First-principles data

According to HSE06, Na2YSbS4 (P2/m, monoclinic) has a calculated energy band gap of 2.08 eV.
According to HSE06, Y2AlInO6 (Cm) (-3% biaxial strain in the (100) plane, other dimensions held) has a calculated energy band gap of 4.73 eV.